Calculated properties

a (111) superlattice of perovskite BaTiO3 and BaZrO3, 2 and 2 cation planes in turn, stress-free by LDA (remark: not checked against measurements) → energy relative to 0.5 perovskite BaTiO3 + 0.5 perovskite BaZrO3 30.2 meV per formula unit